DFT results

ordered Ge0.75Si0.25O2 [#65]
functional: r²SCAN
r2SCAN-calculated ε_inf: 3.80

Tl2Zn3S4 [#72], (001) surface plane
functional: r²SCAN
surface energy σ: 0.19 J m-2

V2Si2O8(OH)2·H2O [#18]
functional: r2SCAN+U+rVV10
calculated band gap: 2.81 eV

NaCu3Hf2O6 [#12]
functional: r²SCAN
incompressibility: 114 GPa

Ti3WGe4Sb4 [#129]
functional: r²SCAN
density ρ: 8.22 g/cm^3
cohesion energy: 4.25 eV/atom
Fermi-level density of states: 0.27 per eV per atom

PdRhTe2 [#164]
functional: r²SCAN
incompressibility: 115 GPa

CaLaAl3O7 [P21], (10-1) surface
functional: r²SCAN
surface energy σ: 1.08 J m-2

Si2C2H [#156]
functional: the study of doping limits (r2SCAN+rVV10, against HSE06's band edges)
p-type doping limit above the VBM: 0.08 eV
n-type doping limit (E_CBM − EF): -1.01 eV

Ba4Nd2Cu5TaO14 [#25]
functional: r²SCAN
formation energy: -2.35 eV/atom

KTiW3Si8N16 [#187]
functional: r²SCAN
atomic volume: 12.1 Å³ per atom

HfSnO3 [R-3]
functional: r²SCAN
density ρ: 6.37 g/cm^3
decomposition energy (negative if stable): 119 meV/atom
cohesion energy: 6.35 eV/atom

K2CuV2O6(O2) [P21]
functional: r2SCAN+U
calculated band gap: 1.32 eV